DFT results

* AlN, Na_Al, charge +2, spin 1, about C3v symmetry, nucleus: Al with 4 N at 1.86 to 1.92 Å, 1.92 Å from the atom with the most spin, mean of 3 alike: HSE (remark: the ground state is unsure; may be spin-contaminated) quadrupole coupling eQVzz/h of ²⁷Al 7.20 MHz, field-gradient asymmetry η 0.42, net spin on the atom (in its Voronoi cell) -0.002 electrons, net s spin on the atom (in its PAW sphere) -0.003 electrons, net p spin on the atom (in its PAW sphere) -0.005 electrons, net d spin on the atom (in its PAW sphere) 0.003 electrons
* α-Al2O3 in R-3c, Ca_Al-Zr_Al, charge -1, spin 1/2, about C3 symmetry, nucleus: Al with 6 O at 1.84 to 2.01 Å, 3.53 Å from the atom with the most spin, mean of 3 alike: r²SCAN on HSE06 geometries quadrupole coupling eQVzz/h of ²⁷Al -4.63 MHz, net spin on the atom (in its Voronoi cell) 0.001 electrons